Simulation summary

Crystal	System	Method	Remark	Result
aluminium antimonide	Ge on the Al site (Ge(Al)), charge -1, Ge relaxed off the site, like an interstitial beside a vacancy, no free-carrier scattering	PBEsol (partly with r²SCAN force constants) + T-matrix and Boltzmann transport	the same calculation in r2SCAN missed its lab check on dopants that give free carriers; the defect's scattering is probably a little low; from a small supercell, whose images affect the defect strongly	phonon thermal conductivity at 300 K and a defect density of 1 × 10¹⁷ cm⁻³ 40.6 W/m·K; lattice thermal conductivity at 300 K for a defect concentration of 1 × 10¹⁸ cm⁻³ 39.1 W/m·K; phonon contribution to the thermal conductivity at 300 K with 1 × 10¹⁹ defects per cm³ 30.7 W/m·K; lattice thermal conductivity (LTC) with 1 × 10^20 defects/cm^3 at T = 300 K 15.2 W/m·K; κ_L at 300 K with 1 × 10²¹ defects/cm³ 5.85 W/m·K
In₂O₃ in the amorphous phase	O atom (bonded to 4 In; 2.84 Å from the defect) at interstitial H (charge -1; as a hydroxyl; nearest metals In at 2.5 Å, In at 2.6 Å, In at 2.7 Å, In at 2.8 Å and In at 2.9 Å)	HSE06 on r²SCAN geometries	such values missed their lab check; a learned potential made the glass; it may ionize in a larger cell; metals trap two of the electrons, and in HSE06 such forms are almost never as stable as charge +1; includes a lasting rearrangement of the glass	oxygen-17 quadrupolar coupling C_Q -3.08 MHz